- gallium orthoniobate (GaNbO<sub>4</sub>) in Cmcm: DFT (PBEsol) v<sub>t</sub> (polycrystal) 2.965 km s⁻¹, Debye characteristic temperature from elastic data 423.7 K
- PbSi<sub>3</sub> (lead silicide) in C2/m: DFT-LDA D(E) averaged from about 0.4 eV below to about 0.4 eV above E<sub>F</sub> 0.144 states/eV per atom
- ilmenite-type zinc metagermanate in R-3, -1.2% biaxial strain in the (0001) plane: DFT (PBEsol) strain energy 4.003 meV atom⁻¹, average in-plane stress (tensile positive) -5.456 GPa
- Cs<sub>2</sub>HfBrI<sub>5</sub> in I4mm: r2SCAN meta-GGA lattice constant a 8.321 Å, cell parameter along the c axis 11.57 Å, theoretical density 4.805 g cm⁻³, mean nearest-neighbour distance 3.081 Å
- BaSrCaFeO<sub>6</sub> in F-43m: HSE06 hybrid DFT formation enthalpy -2.0 eV/atom
- Cs3K2AgSb2 in R-3m, -3% biaxial strain in the (0001) plane: HSE06 hybrid DFT lowest optical-branch frequency at the BZ center (negative for an imaginary mode) 39.03 1/cm
- TaNiCo<sub>4</sub> intermetallic in F-43m: PBEsol+SOC D(E) averaged from about 0.2 eV below to about 0.2 eV above E<sub>F</sub> 1.719 states/eV per atom, largest atomic spin magnetic moment 0.936 μ_B, max. abs. orbital moment on a single atom 0.067 μ_B
- ordered Ge<sub>0.5</sub>Si<sub>0.5</sub>C in P-6m2: HSE06+D3(BJ) theoretical band-gap energy 2.3 eV